| compound | symmetry | case | method | remark | net spin moment of the cell [μB] | largest spin moment on one atom [μB] |
|---|---|---|---|---|---|---|
| MgMn2Cl6 | C2/m | neutral Cl vacancy (next to 3 Mn), 36-atom cell | optB88-vdW | not the ground state | 39 | 4.609 |